BeHg3S4 [P-43m] was studied in TASK, where its mh* (harmonic average over directions) equals 0.901 m0.
Li2TlAsS4 [I-42m] (+0.5% biaxial strain parallel to (100)) was studied in r2SCAN meta-GGA (remark: doubtful), where its mh* (harmonic average over directions) equals 0.740 m0.
NaCdF3 [Pm-3m] was studied in DFT-LDA (remark: doubtful), where its mh* (harmonic average over directions) equals 0.991 m0.
Within r2SCAN meta-GGA, TlInO2 [Ima2] is found to have a mh* (harmonic average over directions) of 1.088 m0.
Within mBJ, CsICl6 [R-3] (-4.5% biaxial strain parallel to (0001)) (remark: doubtful) is found to have a mh* (harmonic average over directions) of 3.325 m0.
Within HSE06+D3(BJ), manganese(II) bromide [C2/m] is found to have a mh* (harmonic average over directions) of 0.916 m0 and a maximum site-projected spin moment of 4.647 μB. When MnBr2 (trigonal, P-3m1) is measured, the ordered moment is 5 μB (for Mn, 1.35 K).
Within SCAN, RbPH [P1] is found to have a mh* (harmonic average over directions) of 2.238 m0.
A sheet of ScSb3Se4Te2 was studied in LAK, where its mh* (harmonic average over directions) equals 0.637 m0.
Within r2SCAN meta-GGA, CuIn3P2Te2 [P-4m2] (remark: doubtful: the gap is so narrow that the bands may be inverted) is found to have a mh* (harmonic average over directions) of 0.117 m0.
Within rev-vdW-DF2, SnBr2I2 [C2/c] (2 GPa) (remark: doubtful) is found to have a mh* (harmonic average over directions) of 0.577 m0.
NaCaPbNbO6 [F-43m] was studied in HSE06 hybrid DFT (remark: doubtful), where its mh* (harmonic average over directions) equals 1.401 m0.
Within DFT (PBEsol), CdZn4S2Se3 [I-4m2] is found to have a mh* (harmonic average over directions) of 0.263 m0, a Hill-averaged shear modulus GH of 26.69 GPa, a polycrystalline Young's modulus (Hill) of 70.73 GPa, an elastic tensor component C11 of 110.3 GPa and an elastic tensor component C12 of 34.35 GPa.
AgIrS2 [P-3m1] was studied in vdW-DF-cx, where its mh* (harmonic average over directions) equals 0.383 m0, its Hill-averaged shear modulus GH equals 13.71 GPa, its polycrystalline Young's modulus (Hill) equals 39.50 GPa, its elastic tensor component C11 equals 176.9 GPa and its elastic tensor component C12 equals 93.40 GPa.
Within LMBJ, C4H6N6O3 [C2/c] (remark: doubtful) is found to have a mh* (harmonic average over directions) of 6.258 m0.
LiNbFeSn [F-43m] was studied in MS2, where its mh* (harmonic average over directions) equals 0.829 m0.
Within r2SCAN+D3(BJ), tetragonal bismuth oxybromide [P4/nmm] is found to have a mh* (harmonic average over directions) of 0.987 m0 and a median optical transition energy of 5.902 eV.
Within r2SCAN meta-GGA, Hg3Zn5S6Se2 [P3m1] (remark: doubtful: the gap is so narrow that the bands may be inverted) is found to have a mh* (harmonic average over directions) of 0.282 m0.
Within LMBJ, BaAlBO3F2 [P63/m] (at 4 GPa) (remark: doubtful) is found to have a mh* (harmonic average over directions) of 6.494 m0.
Within r2SCAN meta-GGA, IrBiS [P213] (-1.2% uniaxial strain along [001]) (remark: doubtful) is found to have a mh* (harmonic average over directions) of 0.418 m0.
GeSc2S4 [I-4m2] was studied in optB88-vdW, where its mh* (harmonic average over directions) equals 0.312 m0.
Within OFR2, Ba2ZrPdO6 [Fm-3m] (remark: doubtful) is found to have a mh* (harmonic average over directions) of 2.541 m0.
Cu2GaAlTe2Se2 [C2] was studied in DFT (PBEsol), where its mh* (harmonic average over directions) equals 0.169 m0.
Within DFT (PBEsol), SbCr2AlO6 [R3] is found to have a mh* (harmonic average over directions) of 2.991 m0, a Hill-averaged shear modulus GH of 77.81 GPa, a polycrystalline Young's modulus (Hill) of 205.8 GPa, an elastic tensor component C11 of 320.6 GPa, an elastic tensor component C12 of 166.5 GPa and an elastic tensor component C13 of 141.4 GPa.
YGaAl2N4 [C2/m] (lattice fixed to that of InGaAl2N4) was studied in HSE06 hybrid DFT (remark: doubtful), where its mh* (harmonic average over directions) equals 0.543 m0.
Within N12, KTlO [C2/m] (-0.8% uniaxial strain along [100]) is found to have a mh* (harmonic average over directions) of 1.733 m0.
Within rev-vdW-DF2, MoW3S7Te [P3m1] is found to have a mh* (harmonic average over directions) of 1.228 m0.
Within r2SCAN meta-GGA, AgCuZnSiSe4 [I-4] is found to have a mh* (harmonic average over directions) of 0.299 m0 and a median optical transition energy of 4.869 eV.
barium zincate [P3121] was studied in mBJ, where its mh* (harmonic average over directions) equals 2.646 m0.
C5H6N2O5 [P-1] was studied in rVV10, where its mh* (harmonic average over directions) equals 2.189 m0.
LuSbO3 [R3m] was studied in HSE06 hybrid DFT, where its mh* (harmonic average over directions) equals 2.003 m0, its Hill-averaged shear modulus GH equals 28.87 GPa, its polycrystalline Young's modulus (Hill) equals 76.90 GPa, its νH equals 0.332, its speed of sound (longitudinal, polycrystalline) equals 4.128 km s⁻¹ and its isotropic aggregate VS equals 2.071 km s⁻¹.
Within SCAN+rVV10, SrMgCr2O8 [I-4m2] is found to have a mh* (harmonic average over directions) of 4.610 m0.
C4H8N10O8 [P-1] (4.5 GPa) was studied in DFT-LDA, where its mh* (harmonic average over directions) equals 2.352 m0.